According to r²SCAN+rVV10, a free-standing (-111) film of 8 cation layers cut from monoclinic (P21/c) Hf0.5Zr0.5O2 (Hf and Zr in alternate planes, bare) (remark: not checked against measurements) has an effective coordination number in cation layer 7, counted from the surface with the higher vacuum level of 6.8 and an effective coordination number in cation layer 8, counted from the surface with the higher vacuum level of 5.8.
According to r²SCAN+rVV10, an unsupported 8-cation-layer (101) slab cleaved from ferroelectric o-HfO2 (Pca21) (polar axis c, with 1 × (O replaced by NH) on each face per 36 Å² cell) (remark: not checked against measurements; it may have no barrier to the lower form; only metastable) has a cation layer 7 effective coordination number (layers numbered from the +P face) of 6.3 and a cation layer 8 effective coordination number (layers numbered from the +P face) of 5.1.
At the r²SCAN+rVV10 level, a free-standing (101) film of 8 cation layers cut from polar orthorhombic (Pca21) ZrO2 (polar axis c, with 1 × (NH2⁻ added on the positive face and H⁺ added on the negative face) per 37 Å² cell) (remark: not checked against measurements) shows a cation layer 7 effective coordination number (layers numbered from the +P face) of 6.4 and a cation layer 8 effective coordination number (layers numbered from the +P face) of 5.0.